{"compound": "amorphous MoO3 slab with a surface OH density of 4.1 per nm², modeling the native oxide on molybdenum", "system": "tetrakis(dimethylamido)hafnium adsorbed on a full inhibitor layer of (dimethylamino)trimethylsilane (bound by SiMe3(NMe2) + H* → SiC3H9* + C2H7N; 2.7 per nm²), less one molecule per cell,, slab cell with a surface area of 1.46 nm²", "method": "transition-state theory on rev-vdW-DF2//r²SCAN+rVV10", "remark": "not checked against measurements; one patch of a glass that a learned potential made; with estimated vibrations", "Arrhenius desorption activation energy of the intact molecule at 250 °C [eV]": 1.03, "log10 k_des (k_des in s⁻¹) for desorption of the intact molecule at 150 °C": 7.6, "log10 k_des (k_des in s⁻¹) for desorption of the intact molecule at 250 °C": 10.0, "log10 k_des (k_des in s⁻¹) for desorption of the intact molecule at 350 °C": 11.6}
{"compound": "three-coordinated Si defect (2 × Si, 1 × O neighbors) near the interface of Si(001) with Al2O3", "system": "0.6 Å into the Si from interface 2, the lower (001) face of Si against Al2O3, total charge +1, reaction: Si-H + H in a bond of the channel → bare Si + H2", "method": "HISS", "remark": "one path at one site in one model; the same calculation in HSE06 missed its lab check", "IS energy vs. isolated DB⁰ + H2(g) + h⁺ at the Si VBM [eV]": -0.63, "saddle-point energy measured from the separated neutral dangling bond, H2 in vacuum and a hole at the valence band maximum of silicon [eV]": 0.54, "EFS relative to isolated DB⁰ + H2(g) + h⁺ at the Si VBM [eV]": -0.37}
{"compound": "monoclinic gallium oxide", "system": "C interstitial defect, charge +3, spin 1/2, about Cs symmetry, nucleus: O with 1 C at 1.37 Å and 2 Ga at 1.97 to 2.15 Å, 1.37 Å from the atom with the most spin, mean of 2 alike", "method": "r²SCAN on HSE06 geometries", "remark": "this charge is never the stable one; in a test radical the isotropic part was over 25% off the all-electron value", "isotropic part of the ¹⁷O hyperfine tensor [MHz]": -37.9, "anisotropic ¹⁷O hyperfine coupling constant b (A∥ = a + 2b) [MHz]": -17.5}
{"compound": "H2(ads) + F(ads) → HF(ads) + H(ads) on Al-terminated Al3Ti(110)", "method": "RPBE//rev-vdW-DF2", "remark": "the saddle has no imaginary mode on a rigid slab; DFT didn't follow the whole path", "activation energy relative to the separately adsorbed reactants [eV]": 1.35}
{"compound": "(0001) LaF3", "system": "ligand transfer F* + SiHCl(CH3)2 → Cl* + SiHF(CH3)2, which hands Cl to a top La atom (originally bonded to 9 F), A = 1.33 nm² per surface cell", "method": "r²SCAN+rVV10", "remark": "not checked against measurements", "adsorption energy of the unreacted molecule (negative = exothermic) [eV]": -0.62, "ΔE_rxn (separated reactants → separated products) [eV]": -0.48, "reaction energy from the separated reactants to the adsorbed products, before desorption [eV]": -0.28}
{"compound": "amorphous In-Ga-O with In:Ga = 1:1", "system": "O atom (bonded to 1 In and 2 Ga; 3.35 Å from the defect) at interstitial H (charge +1; as a hydroxyl; nearest metals In at 2.7 Å, In at 2.7 Å, In at 2.7 Å, Ga at 3.0 Å and In at 3.3 Å)", "method": "DFT-r2SCAN", "remark": "such values missed their lab check; a learned potential made the glass", "¹⁷O NMR quadrupolar coupling parameter C_Q [MHz]": 4.71, "quadrupole asymmetry parameter η": 0.50}
{"compound": "alpha-alumina", "system": "Pt substitutional on Al", "method": "r²SCAN with HSE06 band edges", "remark": "spin-orbit coupling matters here, and is left out; less sure for a partly filled d or f shell; the host's gap may be too narrow", "(+/0) charge transition level above the VBM [eV]": 4.18, "(+/0) charge transition level below the CBM [eV]": 3.93, "(0/-) charge transition level above the VBM [eV]": 4.88, "(0/-) charge transition level below the CBM [eV]": 3.23}
{"compound": "regular Si-Si bond with added NH near the interface of nitrided SiO2 on Si(001)", "system": "1.2 Å on the silicon side of interface no. 1", "method": "HISS", "remark": "one site in one model; one charge is only metastable; a lower structure may be missing; the same calculation in HSE06 missed its lab check", "thermodynamic charge-state transition energy (0/-1) from the top of the silicon valence band [eV]": 4.10, "thermodynamic charge-state transition energy (0/-2) from the top of the silicon valence band [eV]": 2.71}